Density: theory against experiment

### Zn3As2O6 (Pbam)
| source | value | notes |
|---|---|---|
| expt. | 4.28 g/cm³ | reinerite, calculated from X-ray cell |
| expt. | 4.27 g/cm³ | reinerite, specific gravity |
| GGA-PBEsol | 4.25 g/cm³ | calculated |
| r²SCAN | 4.26 g/cm³ | calculated |
| r²SCAN+rVV10 | 4.36 g/cm³ | calculated |

### Mo2SBr2 (Cmcm)
| source | value | notes |
|---|---|---|
| expt. | 5.656 g/cm³ | single crystal, 297 K, X-ray density, single-crystal XRD |
| expt. | 5.7 g/cm³ | single crystal, 100 K, X-ray density, single-crystal XRD |
| r²SCAN+rVV10 | 5.54 g/cm³ | calculated |

### K2Cu(CO3)2 (Fdd2)
| source | value | notes |
|---|---|---|
| expt. | 2.79 g/cm³ | single crystal |
| r²SCAN+rVV10 | 2.92 g/cm³ | calculated |
| r²SCAN | 2.82 g/cm³ | calculated |
| r²SCAN+U | 2.82 g/cm³ | calculated |

### KAlMo2O8 (P-3m1)
| source | value | notes |
|---|---|---|
| expt. | 3.42 g/cm³ | directly measured density |
| expt. | 3.4 g/cm³ | X-ray density |
| r²SCAN+rVV10 | 3.51 g/cm³ | calculated |
| HSE | 3.312 g/cm³ | calculated |
| GGA-PBE | 3.209 g/cm³ | calculated |
| r²SCAN | 3.42 g/cm³ | calculated |
| PBE0 | 3.32 g/cm³ | calculated |
| GGA-PBEsol | 3.4 g/cm³ | calculated |

### Na3Li2AlSi2O8 (Cmce)
| source | value | notes |
|---|---|---|
| expt. | 2.666 g/cm³ | orthorhombic, powder, X-ray density |
| r²SCAN | 2.68 g/cm³ | calculated |

### NbI5 (P21/c)
| source | value | notes |
|---|---|---|
| expt. | 5.32 g/cm³ | monoclinic, 298 K |
| r²SCAN+rVV10 | 5.32 g/cm³ | calculated |

### iridarsenite (IrAs2)
| source | value | notes |
|---|---|---|
| expt. | 10.86 g/cm³ | 300 K |
| expt. | 10.92 g/cm³ | iridarsenite |
| expt. | 10.9 g/cm³ | iridarsenite, calculated from X-ray cell |
| expt. | 10.83 g/cm³ | arsenopyrite, 298 K |
| HSE | 10.9 g/cm³ | calculated |
| HSEsol | 11.12 g/cm³ | calculated |
| r²SCAN+rVV10 | 10.83 g/cm³ | calculated |
| GGA-PBEsol | 10.84 g/cm³ | calculated |
| r²SCAN | 10.73 g/cm³ | calculated |
| GGA-PBE | 10.5 g/cm³ | calculated |

### LaMnO3 (R-3c)
| source | value | notes |
|---|---|---|
| expt. | 6.785 g/cm³ | trigonal R-3c, polycrystal, XRD Rietveld |
| GGA-PBE | 6.592 g/cm³ | calculated |
| r²SCAN | 6.71 g/cm³ | calculated |
| r²SCAN+U | 6.65 g/cm³ | calculated |

### cubic ZnTe
| source | value | notes |
|---|---|---|
| expt. | 5.72 g/cm³ | zincblende, 300 K |
| expt. | 5.51 g/cm³ | cubic, 298 K |
| HSE | 5.52 g/cm³ | calculated |
| HSE06+D3 | 5.81 g/cm³ | calculated |
| r²SCAN+D4 | 5.68 g/cm³ | calculated |
| GGA-PBEsol | 5.737 g/cm³ | calculated |
| r²SCAN | 5.61 g/cm³ | calculated |
| PBE0 | 5.53 g/cm³ | calculated |
| GGA-PBE | 5.431 g/cm³ | calculated |
| LDA | 5.916 g/cm³ | calculated |

### Ag2In2SiS6 (Cc)
| source | value | notes |
|---|---|---|
| expt. | 4.443 g/cm³ | monoclinic, calculated from X-ray cell |
| r²SCAN | 4.34 g/cm³ | calculated |
| r²SCAN+rVV10 | 4.46 g/cm³ | calculated |

### UHg2 (P6/mmm)
| source | value | notes |
|---|---|---|
| expt. | 15.29 g/cm³ | hexagonal |
| r²SCAN | 14.8 g/cm³ | calculated |
| GGA-PBEsol | 16.18 g/cm³ | calculated |

### Cs2Sn2O3 (Pnma)
| source | value | notes |
|---|---|---|
| expt. | 4.84 g/cm³ | orthorhombic |
| r²SCAN+rVV10 | 4.99 g/cm³ | calculated |
| r²SCAN | 4.71 g/cm³ | calculated |
| HSEsol | 4.87 g/cm³ | calculated |

### Na4P2O7 (P212121)
| source | value | notes |
|---|---|---|
| expt. | 2.534 g/cm³ | 298 K |
| expt. | 2.53 g/cm³ | 298 K |
| expt. | 2.45 g/cm³ | given as specific gravity |
| r²SCAN | 2.63 g/cm³ | calculated |

### NaClO4 (Cmcm)
| source | value | notes |
|---|---|---|
| expt. | 2.52 g/cm³ | orthorhombic |
| expt. | 2.499 g/cm³ | orthorhombic, 293 K |
| GGA-PBE | 2.2 g/cm³ | calculated |

### HfSiSe (P4/nmm)
| source | value | notes |
|---|---|---|
| expt. | 8.65 g/cm³ | tetragonal, X-ray density |
| GGA-PBEsol | 8.985 g/cm³ | calculated |
| PBE+D3(BJ) | 8.968 g/cm³ | calculated |
| GGA-PBE | 8.138 g/cm³ | calculated |
| r²SCAN+D4 | 8.7 g/cm³ | calculated |
| r²SCAN+rVV10 | 8.74 g/cm³ | calculated |
| r²SCAN | 8.2 g/cm³ | calculated |
| rev-vdW-DF2 | 8.77 g/cm³ | calculated |

### monoclinic Ni3(AsO4)2
| source | value | notes |
|---|---|---|
| expt. | 5.388 g/cm³ | xanthiosite, X-ray density |
| expt. | 5.37 g/cm³ | xanthiosite, measured specific gravity |
| r²SCAN+U | 5.35 g/cm³ | calculated |